r2SCAN gives CaY2CBi in P4/mmm a Vzz(Ca) of -9.03 ×10²¹ V/m², a calcium electric field gradient (EFG) asymmetry parameter of 0.00, an absolute value of the nuclear quadrupole coupling constant of calcium of 8.91 MHz, a highest pure quadrupole resonance frequency of calcium of 1.91 MHz, a Vzz(Y) of -27.8 ×10²¹ V/m² and an yttrium electric field gradient (EFG) asymmetry parameter of 0.09.
r2SCAN predicts that Nb6CrGa2 in P-62m has an absorption cross section per unit volume of a small sphere in water from 400 to 700 nm of 11 μm²/μm³ and an absorption cross section per unit volume of a small sphere in water from 700 to 1350 nm of 4.1 μm²/μm³.
r2SCAN predicts that PdUSb2 in No. 129 has a magnetization M of 0.0 μB per atom.
r2SCAN predicts that Sn2Ti8Te in No. 12 has a magnetization M of 0.0 μB per atom.
r2SCAN predicts that In2Pt3Ba in No. 191 has an average Ba Bader charge of 1.32 e, an average Pt Bader charge of -0.85 e and an average In Bader charge of 0.62 e.
r2SCAN gives LaYCo2 in Pmc21 a logarithmic volume derivative of the magnetic moment of 0.77 and a bulk modulus of elasticity of 38.6 GPa.
r2SCAN predicts that Ag2Pd9Hf in No. 123 has a DOS(EF) of 0.73 per eV per atom.
r2SCAN predicts that Cu3YCa in No. 63 has a Re(ε) at 633 nm of -12 and an absorptive part ε2 of the complex permittivity for 633 nm light of 9.2.
r2SCAN+rVV10 gives Ca4P in Pm-3m a site-resolved magnetic moment (P) of 0.05 μ_B.
HSE06 gives WOTe7Cl5 in No. 54 a theoretical electronic band gap of 1.4 eV.
r2SCAN gives Ba3Ga4O9 in P-1 an average Ba Bader charge of 1.61 e, an average Ga Bader charge of 1.89 e and an average O Bader charge of -1.38 e.
r2SCAN predicts that Au2Pd5Mg2 in No. 12 has an absorption cross section per unit volume of a small sphere in water from 400 to 700 nm of 20 μm²/μm³ and an absorption cross section per unit volume of a small sphere in water from 700 to 1350 nm of 5.1 μm²/μm³.